Simulation summary

As measured, Ba2SiO4 (Pnma) has a formation enthalpy of -544.8 kcal/mol. MACE-MPA-0 (a learned potential that was trained on PBE), at its own relaxed structure and not DFT's predicts that orthorhombic barium orthosilicate (Pnma) has a formation energy of -2.91 eV/atom.

hybrid DFT (HSE06) predicts that indium(III) bromide (C2/m) has a calculated least direct gap of 4.02 eV.